Calculated properties

Task: estimate the DFT-r2SCAN result for TmMn6Sn6 (P6/mmm) (remark: 4f moments left out).
Answer: magnetization M 0.00 μB/atom